Computed values

Crystal	Space group	Case	experiment	Functional	Remark	Net magnetic moment [μB/atom]
FeRhPd2	Fm-3m	on the lattice of FeCoPd2	-	BLYP	-	0.93
TiVI<sub>6</sub>	P-31m, No. 162	-	-	LDA	-	0.29
Eu<sub>2</sub>AgGa<sub>10</sub>Si<sub>2</sub>	P4/nbm, No. 125	-	-	PBE+U	-	0.00
orthorhombic iron monoselenide	Cmme, No. 67	(001) in-plane biaxial strain of -0.75%	-	HSE	-	0.00
Mn2AuZn	P4/mmm	+1.5% uniaxial strain along [110]	-	GGA-PBE	not the ground state	1.89
ZrVS<sub>2</sub>Se<sub>2</sub>	Pm, No. 6	-	-	PBE+D3(BJ)	-	0.18
Co<sub>3</sub>Ir	Pmm2, No. 25	(001) in-plane biaxial strain of +1%	-	GGA-PBE	-	1.31
NbV	Pm-3m, No. 221	lattice parameters set to NbW values	-	rVV10	-	0.00
rock salt cobaltous oxide	-	-	-	r²SCAN+rVV10	not the ground state	1.50
MnFePd<sub>6</sub>	Fm-3m, No. 225	(001) in-plane biaxial strain of -1.5%	-	GGA-PBEsol	-	1.12
FeYAsS	P4/nmm, No. 129	lattice parameters set to FeBiAsS values	-	GGA-PBE	-	0.50
LiMnNiF<sub>6</sub>	C2/c, No. 15	-	-	PBE+U	-	0.67
ReMnAl<sub>2</sub>Sn<sub>2</sub>	P-4m2, No. 115	-	-	rSCAN	-	0.48
VSn<sub>2</sub>S<sub>6</sub>	P-3m1, No. 164	uniaxial strain ε = +3% along [0001]	-	r²SCAN+rVV10	-	0.11
NbVS<sub>3</sub>Te	P3m1, No. 156	-	-	LDA	-	0.04
Cr<sub>3</sub>Se<sub>4</sub>	-	nanosheet, uniaxial strain of +2% parallel to the shortest primitive vector, no Poisson relaxation	-	GGA-PBEsol	-	1.43
rhombohedral BiFeO3	R3c	-	BiFeO3 (perovskite): saturation moment per atom 0.01 μB (in a saturating field, 5 K, weak ferromagnetism of canted antiferromagnet, epitaxial film, SQUID magnetometry)	r²SCAN+rVV10	-	0.00
ReCo2Si7	Cmcm	-	-	GGA-PBE	-	0.00
Fe<sub>4</sub>O<sub>5</sub>	Cmcm, No. 63	-	-	LDA+U	-	2.00
chromium monocarbide (CrC)	P-6m2, No. 187	lattice parameters set to WC values	-	r²SCAN	-	0.79
VMn<sub>2</sub>Sn	Fm-3m, No. 225	-	-	WC	doubtful	0.25
FePt<sub>2</sub>Ni	P4/mmm, No. 123	at p = 3 GPa	-	GGA-PBEsol	-	1.18
RuAu4	R-3m	+1.5% biaxial strain in the (0001) plane	-	r²SCAN	-	0.31
CuBa2TeO6	No. 139	-	-	GGA-PBEsol	-	0.10
La2AuCoSb4	P-4m2	-1.5% biaxial strain in the (001) plane	-	LDA	-	0.22
LaRuBi2O6	No. 146	-	-	GGA-PBEsol	-	0.10
MnFeCo2	Cmm2	-	-	optB88-vdW	-	1.87
FeNiO2	C2/m	+1% biaxial strain in the (100) plane	-	revPBE	-	0.00
LiAlFe<sub>4</sub>Se<sub>8</sub>	F-43m, No. 216	lattice parameters set to LiAlCo<sub>4</sub>Se<sub>8</sub> values	-	GGA-PBEsol	-	0.29
PtNi<sub>2</sub>	P-3m1, No. 164	-	-	GGA-PBEsol	-	0.57
GdTiO<sub>3</sub>	Pm-3m, No. 221	-	GdTiO3 (Pnma): saturation moment per atom 1.16 μB (at high field, magnetization)	GGA-PBEsol	-	1.31
In3MnNi2O9	Cmcm	-	-	r²SCAN	-	0.40